| crystal | space group | system | theory | remark | result |
|---|---|---|---|---|---|
| fluorinated ZnO(10-10) surface of wurtzite, 11.9 F per nm² | - | surface Zn atom (bonded to 3 F and O, and to O of the adsorbate; 1.3 Å below the adsorbate-free surface's top heavy atom) beside intact adsorbed acetic acid, adsorption density 0.75 nm⁻² | r2SCAN on r2SCAN+rVV10 geometries | the surface is metastable, as it has a lower form | Zn Bader charge (ground state) 1.47 e; net Bader charge of the core-ionized zinc atom, core-hole charge included 2.08 e |
| homogeneous gas-phase protolytic reaction between Ta(NH2)Cl4 and NH3 producing Ta(NH2)2Cl3 and HCl | - | - | PBE0-D3(BJ)//ωB97X-D3(BJ) | the same calculation in ωB97M-V missed its lab check on transition metals' reaction enthalpies | enthalpy of reaction at 298 K 47.2 kJ mol⁻¹ |
| a-HfO2 with OH coverage of 6.7 nm⁻² | - | C atom (in a molecule with no bond to the surface; bonded to 2 H and 2 C; one of 2 alike) of intact adsorbed 3-hexyne, adsorption density 0.84 nm⁻² | r2SCAN ΔSCF on r2SCAN+rVV10 geometries | its lab check passed, but had no case like this; one small patch, and a learned potential made the glass | binding energy Eb of the carbon 1s level with respect to the vacuum level of the surface without adsorbates (calibrated to one measured line) 290.17 eV |
| diamond cubic Si | Fd-3m | Pt on Si's site next to interstitial Na, charge 0, spin 1/2, about C1 symmetry, nucleus: Na with 9 Si at 2.51 to 2.83 Å and 1 Pt at 2.67 Å, part of the defect, 2.67 Å from the atom with the most spin | DD-PBE0 on HSE06 geometries | the ground state is unsure | ²³Na quadrupolar coupling constant CQ -0.94 MHz; site spin magnetisation (Voronoi-cell integration) 0.008 electrons |
| Ge | - | phosphorus–arsenic defect pair (P(Ge)–As(Ge)), total magnetic moment 1 μB for q = +1 and 0 μB for q = 0, metastable configuration at q = 0 | DD-r2SCAN | the pair isn't bound at some charges | generalized coordinate change ΔQ, charge states +1/0 2.33 amu^½ Å; max. atomic displacement, +1/0 0.24 Å |
| bare β-Si3N4(0001) | - | surface N atom (bonded to 2 Si, and to Ge of the adsorbate; 0.3 Å below the adsorbate-free surface's top heavy atom) beside reacted GeH4 (split into GeH3 (on N and Si) and H (on Si)), coverage 0.67 per nm² | HSE06 ΔSCF on r2SCAN+rVV10 geometries | its lab check passed, but had no case like this; the surface is metastable, as it has a lower form; other products may be lower | binding energy Eb of the nitrogen 1s level with respect to the vacuum level of the surface without adsorbates (calibrated to one measured line) 403.52 eV; XPS chemical shift of N 1s from the substrate component 0.86 eV |
| clean (10-10) surface of AlN | - | F atom (bonded to B) of intact adsorbed BF3, adsorption density 1.08 nm⁻² | r2SCAN+rVV10 | at best metastable, as a reacted form is lower; a bond of the surface opens | internuclear distance of the fluorine-boron bond 1.33 Å; height relative to the topmost heavy atom of the surface before adsorption 2.1 Å |
| Mo3Si(110) surface reaction MoO2Cl2* → MoOCl2* + O* (Si-terminated slab, 8.9 at./nm² of preadsorbed Si) | - | in-plane cell area 1.35 nm² | harmonic transition-state theory on r2SCAN+rVV10//rev-vdW-DF2 | the same calculation in rev-vdW-DF2 missed its lab check on clean surfaces' barriers; may be too fast, as any rise to the separated fragments isn't counted | log10 of the probability of reaction per surface impingement from the gas at 300 °C 0.0 |
| CHCHCCH(O)CH2CH2CCH* + O* -> CHCHCCH(O)CH2CH2CC* + OH* on Rh (100) | - | - | rev-vdW-DF2 | this method missed its lab check | activation energy Ea (reference: reactants adsorbed separately) 1.23 eV |
| normal spinel Al2MgO4 | - | titanium interstitial (Ti(i)) | DD-RSH-CAM | a lower state may be missing; less sure for a partly filled d or f shell; the host's gap may be too wide; this method missed its lab check | charge-state transition level (4+/3+) referenced to the VBM 3.37 eV; charge-state transition level (4+/3+) under the CBM 5.87 eV; charge-state transition level (3+/2+) referenced to the VBM 5.52 eV; charge-state transition level (3+/2+) under the CBM 3.71 eV; charge-state transition level (2+/+) referenced to the VBM 7.87 eV; charge-state transition level (2+/+) under the CBM 1.37 eV |
| short-circuited capacitor of (100)-oriented tetragonal HfO2 (space group P42/nmc) with (110)-oriented iridium electrodes | - | 8 cation planes, clamped to the polar-phase lattice, pseudocubic indexing, fourfold axis in-plane along the polar phase's long axis, fcc iridium electrodes lattice-matched to the film, ideally abrupt, monodomain | PBEsol on r2SCAN+rVV10 geometries | not checked against measurements | magnitude of the out-of-plane electric field in the film 0.2 MV/cm |
| gallium zinc oxide (amorphous, 5 Ga per 1 Zn) | - | Ga atom (bonded to 4 O at 1.80 to 1.89 Å) (the 2nd highest in coupling of 3 such), defect-free, melt-quenched sample 5 | r2SCAN with semicore states | such values missed their lab check; a learned potential made the glass; the sign means little, as η is near 1 | ⁷¹Ga NMR quadrupolar coupling parameter C_Q -19.3 MHz |
| fully strained Si0.5Ge0.5 on Si(001) | - | Ge atom (bonded to 4 Si at 2.40 to 2.60 Å; 2.2 Å from the defect's centre; 0.9 Å into the Si0.5Ge0.5 from the interface) at a Si vacancy (charge -2; 2.1 Å into the Si0.5Ge0.5 from the interface) in a stack | PBEsol ΔSCF on HSE06 geometries | atoms' shifts narrowly missed their lab check; one small model of the interface | XPS binding-energy shift of Ge 2p from the same atom's defect-free value -0.73 eV; initial-state part of the defect-induced Ge 2p BE shift (same atom, with vs. without the defect) -0.64 eV; final-state contribution to the Ge 2p core-level shift relative to the same atom without the defect -0.09 eV |
| Ir | Fm-3m, No. 225 | substitutional Co on the Ir site at the 1/2⟨110⟩ 60° dislocation, dislocation with b = 1/2⟨110⟩ lying along ⟨110⟩ in the (111) slip plane, defect–image distance 8.1 Å along the line | GGA-PBEsol | - | distance of the lowest-energy site from the dislocation core centre 3.6 Å |
| amorphous InGaZnO4 (cooled at 270 K/ps) | - | In atom (bonded to 6 O; 3.73 Å from the defect) at an O vacancy holding one H (charge -1; as H on metal; the missing O was bonded to 1 In, 1 Ga and 2 Zn; nearest metals Ga at 1.7 Å, Zn at 1.9 Å, In at 2.1 Å, Zn at 2.2 Å and Zn at 3.4 Å) | r²SCAN | not checked against measurements; a learned potential made the glass; metals trap two of the electrons, and in HSE06 such forms are almost never as stable as charge +1; without the cell's charged background, about 0.2 eV higher per unit of positive charge; with the core hole its sign may differ | initial-state In 1s core-level binding energy shift relative to the In average in the defect-free film 0.05 eV; ΔEB(In 1s, initial state) with respect to the same site in the defect-free cell 0.19 eV |
| 4H-SiC | P63mc, No. 186 | chlorine–boron defect pair (Cl(C)–B(Si)), 4H polytype, charge -1, spin 1/2, on the hexagonal site of C and the quasi-cubic site of Si, about C1 symmetry, nucleus: Si with 4 C at 1.88 to 1.90 Å, 2.67 Å from the atom with the most spin | r2SCAN on HSE06 geometries | the isotropic part lacks core polarization | A_iso(²⁹Si) -8.16 MHz; silicon-29 dipolar hyperfine coupling constant (A∥ − A_iso)/2 -1.50 MHz |
| bilayer of GaSe-type GaInS2 (S-In-Ga-S from the bottom) on HfSe2 in AbC AbbA stacking | - | atomic planes listed from the bottom, A/B/C for anions, layers strained to share one in-plane unit cell | LDA | not checked against measurements | VBM relative to the vacuum level above -5.196 eV; CB edge position vs. top vacuum level -4.945 eV |
| amorphous In-Ga-Zn oxide (In:Ga:Zn = 2:3:1) | - | O atom (bonded to 1 In and 3 Ga; 3.00 Å from the defect) at an O vacancy with one H 5.5 Å away (charge +1; as H on metal; the missing O was bonded to 1 In and 2 Ga; the metals nearest to the vacant site are Ga at 1.8 Å, Ga at 2.1 Å, In at 2.3 Å, Ga at 2.8 Å and Ga at 3.3 Å) | HSE06 on r2SCAN geometries | such values missed their lab check; a learned potential made the glass | C_Q (e²qQ/h) of ¹⁷O 2.65 MHz |
| gas-phase reaction NiHCl → Ni + HCl | - | - | CCSD(T)//PBE0-D3(BJ) | not checked against measurements; the saddle lies below the separated products; a large T1 diagnostic; the program warned about an electronic state | ΔH‡ (298 K), one step 166.0 kJ mol⁻¹ |
| N on O's site near the interface of amorphous Al2O3 on amorphous InGaZnO4 | - | 5.2 Å into the amorphous Al2O3 from interface 2, at a site bonded to 3 Al, Fermi level at the VBM of amorphous InGaZnO4, against N2 molecules and O2 molecules | r²SCAN | one site in one model; includes a wider rearrangement of the stack; not converged with the cell's size; not checked against measurements | E_form(q = +2) 3.31 eV; E_form(q = +1) 4.53 eV |
| rhombohedral AlLaO3 | - | tin atom occupying an aluminum lattice site (Sn(Al)), total magnetic moment 1 μB for q = 0 and 0 μB for q = -1 | DD-r2SCAN | one charge is never the lowest (negative U); such values missed their lab check | E(q = 0, Req of q = -1) − E(q = 0, Req of q = 0) 1.52 eV; Huang–Rhys factor in charge state 0, starting from the geometry of charge state -1 46; effective vibrational quantum ħΩ at charge 0 along the generalized coordinate Q between charge states 0 and -1 29 meV; effective vibrational quantum ħΩ at charge -1 along the generalized coordinate Q between charge states 0 and -1 34 meV; 0 K emission peak width (FWHM) for capture of a VBM hole by the -1 charge state 0.59 eV |
| unsupported (001) nanosheet comprising 6 cationic layers of m-ZrO2 (P21/c) | - | 1 Ce_Zr in a bare 2×1 cell of 54 Å², dopants in the innermost layers | r2SCAN+rVV10 | not checked against measurements | energy of solution per Ce ion, fluorite CeO2 taken up, monoclinic ZrO2 given off 0.487 eV per Ce; abs. change in face-to-face E_vac offset (doped vs. undoped) 0.08 eV |
| ZrHfO4 | Pc, No. 7 | yttrium–lanthanum defect pair (Y(Hf)–La(Zr)), polar orthorhombic phase, Hf and Zr in alternate (001) planes, charge 0, atom: Zr with 8 O at 2.00 to 2.51 Å, 3.5 Å from the defect | PBEsol ΔSCF on r2SCAN geometries | such values missed their lab check, which had only other elements | Zr 3d binding energy shift with respect to the pristine bulk 0.01 eV |
| gallium zinc oxide (amorphous, 1 Ga per 5 Zn) | - | nearest metal to an H on metal at an O vacancy holding two H (charge +2) | r2SCAN ΔSCF | not checked against measurements; a learned potential made the glass; some sites include a lasting rearrangement of the glass | 1σ scatter in ΔEB(Ga 2p) over 4 sites where the atom is Ga 0.15 eV |